Computed values

Task: estimate the r²SCAN+D3(BJ) result for Ge2S6Se4Sn3 in P3m1.
Answer: formation enthalpy -0.4 eV per atom

Q: What does LDA give for VFeGaC in P-3m1?
A: The formation enthalpy is -0.4 eV per atom.

Q: What does MS0 give for LaPSbY in R3m?
A: The formation enthalpy is -1.5 eV per atom.

Q: What does r2SCAN give for CrRh6Y in P4/mmm?
A: The formation enthalpy is -0.3 eV per atom.

Q: What does PBE+U give for LaNaNi6O8 in R-3?
A: The formation enthalpy is -1.4 eV per atom.

Task: estimate the PBEsol result for Cu2KO4P in I-42m.
Answer: formation enthalpy -1.5 eV per atom

Q: What does PBEsol+SOC give for Cl2Po in P4/mmm (initial space group P4/mmm)?
A: The formation enthalpy is -0.5 eV per atom.

Task: estimate the r2SCAN result for Ge2O6SnTi in Fm-3m.
Answer: formation enthalpy -1.6 eV per atom